Simulation summary

When Cu solute at the coincidence interface between Ru(0001) and Ti(0001) (Γ = 1/1.01 atoms/nm², 16:13 interface supercell, twisted by 13.9°, Ti lattice strained 2.2% and 2.2%) is calculated with r2SCAN (remark: this method missed its lab check; an idealized interface, with no sites tried inside the Ti; the conductor would break within itself first), the ΔW_sep per solute atom (Rice-Wang), solute on the Ti fracture surface, negative for embrittlement is 0.03 eV and the Δ(2γ_int), solute on the Ti fracture surface is 0.00 J/m^2. When Re segregant at the Σ3 (112)[1-10] STGB in bcc Mo (area per solute atom of 0.73 nm²) is calculated with RPBE (remark: only its sign in r2SCAN was checked against measurements), the free-surface minus interface segregation energy per solute atom (Rice-Wang, negative = embrittling), with the most stable site on either fracture surface is 0.08 eV. We ran PBEsol on O at the Σ7 (321)[-111] symmetric tilt grain boundary in fcc Rh (one solute atom per 0.81 nm²) (remark: only its sign in r2SCAN was checked against measurements) and found that its free-surface minus interface segregation energy per solute atom (Rice-Wang, negative = embrittling), with the most stable site on either fracture surface is -2.46 eV. When W at the Σ7 (0001) twist grain boundary in hcp Ru (area per solute atom of 1.33 nm²) is calculated with RPBE (remark: only its sign in r2SCAN was checked against measurements), the change in ideal work of separation per segregant atom, Rice-Wang thermodynamic model, segregant remaining at its as-fractured site (negative if embrittling) is 0.25 eV. We ran r2SCAN on Co-doped Σ11 (113)[1-10] symmetric tilt grain boundary in fcc Ir (area per solute atom of 0.86 nm²) (remark: only its sign was checked against measurements; may not be fully relaxed) and found that its free-surface minus interface segregation energy per solute atom (Rice-Wang, negative = embrittling), with the most stable site on either fracture surface is -0.24 eV and its ΔW_sep (solute at its lowest-energy fracture-surface site) is -0.04 J/m^2. When Cu substituting for Si at the Σ5 (310)[001] symmetric tilt grain boundary in fluorite NiSi2 (one solute atom per 0.92 nm²) is calculated with r2SCAN (remark: not checked against measurements; the fracture surfaces are metastable; the cut leaves faces that lie above the crystal's plain ones), the free-surface minus interface segregation energy per solute atom (Rice-Wang, negative = embrittling), with the most stable site on either fracture surface is -0.24 eV, the ΔW_sep (solute at its lowest-energy fracture-surface site) is -0.04 J/m^2 and the fracture-surface segregation energy, lowest over the sites of both surfaces, relative to substitutional solute in bulk NiSi2 (negative = attractive) is 0.17 eV. When Co substitution for Ti at the (011) TB of C54 TiSi2 (A = 1.13 nm² per solute, unit cell set with c > b > a) is calculated with PBEsol (remark: not checked against measurements), the free-surface minus interface segregation energy per solute atom (Rice-Wang, negative = embrittling), with the most stable site on either fracture surface is -1.67 eV. When Zr segregated at the Σ3 (111)[1-10] symmetric tilt grain boundary in fcc Cu (area per solute atom of 0.66 nm²) is calculated with r2SCAN (remark: only its sign was checked against measurements), the free-surface minus interface segregation energy per solute atom (Rice-Wang, negative = embrittling), with the most stable site on either fracture surface is -0.42 eV and the ΔW_sep (solute at its lowest-energy fracture-surface site) is -0.10 J/m^2. We ran r2SCAN on Ti_Sc at the Σ5 (310)[001] STGB in L1₂ Al3Sc (area per solute atom of 1.06 nm²) (remark: not checked against measurements) and found that its free-surface minus interface segregation energy per solute atom (Rice-Wang, negative = embrittling), with the most stable site on either fracture surface is 0.12 eV, its ΔW_sep (solute at its lowest-energy fracture-surface site) is 0.02 J/m^2 and its fracture-surface segregation energy, lowest over the sites of both surfaces, relative to substitutional solute in bulk Al3Sc (negative = attractive) is -0.13 eV. We ran r2SCAN on silicon solute at the Σ9 (114)[1-10] coincidence-site-lattice symmetric tilt boundary in bcc tungsten (area per solute atom of 0.85 nm²) (remark: only its sign was checked against measurements) and found that its change in ideal work of separation per segregant atom, Rice-Wang thermodynamic model, segregant remaining at its as-fractured site (negative if embrittling) is -1.06 eV and its solute-induced change in work of separation, without solute migration to a more stable surface site is -0.20 J/m^2. When C at the coincidence interface of Mo(110) with TiN(001) (one solute atom per 0.84 nm², matched at 12:10 surface cells, rotated by 26.2°, TiN strained by -1.9% and -4.1%) is calculated with PBEsol (remark: the same calculation in r2SCAN missed its lab check; an idealized interface, with no sites tried inside the TiN; the fracture surfaces are metastable), the Rice-Wang strengthening energy per solute atom (positive = strengthening, negative = embrittling), solute remaining on the TiN surface is 3.74 eV. When Si at the W(001)/TiN(001) coincidence interface (Γ = 1/0.80 atoms/nm², 8:9 interface supercell, twisted by 45°, TiN lattice strained -0.2% and -0.2%) is calculated with PBEsol (remark: the same calculation in r2SCAN missed its lab check; an idealized interface, with no sites tried inside the TiN), the ΔW_sep per solute atom (Rice-Wang), solute on the W fracture surface, negative for embrittlement is -0.83 eV.